Within r2SCAN+rVV10, a surface Ru atom (bonded to 9 Ru, and to Cl and Al of the adsorbate; level with the adsorbate-free surface's top heavy atom; one of 2 alike) beside intact adsorbed AlMeCl2 on bare (0001)-oriented ruthenium surface (coverage 0.99 per nm²) (remark: at best metastable, as a reacted form is lower) is found to have a shortest Ru–Ru bond length of 2.59 Å, a largest bond length d(Ru–Ru) of 2.77 Å, a bond length between surface Ru and adsorbate Cl of 2.46 Å and a bond length between surface Ru and adsorbate Al of 2.89 Å.